With PBEsol, we obtain for VSi2 in I4/mmm, no. 139 (on the lattice of VGe2) a calculated VBM–CBM gap of 0.00 eV. Measurements on unstrained VSi2 (P6222) find a band gap of 0 eV (a metal, no gap).
With SevenNet-0 (machine-learned potential), we obtain for In2Pb7 in P-31m, no. 162 (remark: without LO-TO splitting) a highest phonon wavenumber at q = 0 (without LO–TO splitting) of 64 cm^-1.
With PBEsol, we obtain for Ru2Cu4Al5In3 in C2, no. 5 a formation energy from the elements of -0.15 eV per atom.
Calculations on Hf2MoSiC4 in P3m1, no. 156 (P3m1 order with 10% unlike pairs) with PBEsol yield a formation energy from the elements of 0.06 eV per atom.
With HSE06+D3(BJ), we obtain for C2H6Cd in P21/c, no. 14 a mean atomic volume of 10.5 Å³ per atom.
Calculations on Ag4C4N4Te3S in Pm, no. 6 (+4.5% biaxial strain in the (001) plane) with PBEsol (remark: doubtful) yield an extinction coefficient k at 589 nm of 0.154.
Calculations on In3Ga4SbAs6 in R3m, no. 160 (-2% biaxial strain in the (0001) plane) with r²SCAN yield a cell parameter a of 4.108 Å, a unit-cell parameter c of 72.75 Å, a density of 5.598 g/cm^3, a mean nearest-neighbour distance of 2.491 Å, a minimum distance from Sb to its nearest neighbors of 2.574 Å and a longest Sb bond length in the first coordination shell of 2.817 Å.
With r²SCAN, we obtain for W4CuAgGa2 in Pm (+3% biaxial strain in the (001) plane) a density of states N(E) averaged over approximately E_F ± 0.2 eV of 0.376 states/eV per atom, a strain energy of 24.43 meV atom⁻¹ and an average of the two in-plane principal stresses (tension taken as positive) of 8.305 GPa.
Calculations on MoAs2 in C2/m, no. 12 (+3.6% biaxial strain in the (001) plane) with r2SCAN+rVV10 yield a density of states N(E) averaged over approximately E_F ± 0.2 eV of 0.452 states/eV per atom.
With PBEsol+DMFT, we obtain for ZrTi2Si2 in P4/mbm, no. 127 a largest long-lived d-shell local moment in the paramagnetic state of 0.112 μ_B, a highest instantaneous on-site magnetic moment of the d electrons of 1.633 μ_B and a quasiparticle mass enhancement of 1.111.
With r²SCAN, we obtain for YCrPt6 in P4/mmm, no. 123 a magnetic moment of 0.36 μ_B/atom.
Calculations on Cu4InSn2Sb in Pmm2, no. 25 with AM05 yield a density of states N(E) averaged over approximately E_F ± 0.2 eV of 0.341 states/eV per atom.